| formula | space group | system | theory | result | lab value |
|---|---|---|---|---|---|
| Li2HOCl | P4mm | - | LDA | effective mass of electrons 0.49 m_e | - |
| VWIr2 | P4/mmm | neutral W vacancy, 32-atom cell, from the pure elements | PET-OMAD-S (machine-learned potential) | defect formation energy 2.56 eV | - |
| 1T-titanium(IV) sulfide | - | - | r²SCAN+D3(BJ) | unit-cell parameter a 3.403 Å; lattice constant c 5.699 Å | a = 3.412 Å (CdI2 type) |
| Pd2P | Fm-3m | Cu substituting for Pd, 1 in 16 | HSE06 | electronic DOS in a window of about ±0.4 eV centered on the Fermi energy 0.478 states/eV per atom | - |